| compound | case | method | remark | critical defect density nc for a 10% loss of lattice thermal conductivity (LTC) at room temperature [per cm³] | critical defect density nc for a 50% loss of lattice thermal conductivity (LTC) at room temperature [per cm³] |
|---|---|---|---|---|---|
| 4H-carborundum | lead substituting for carbon, 4H, C(h) site, neutral defect, directionally averaged | r2SCAN + T-matrix and Boltzmann transport | this method missed its lab check | 1.5e+18 | 2.8e+19 |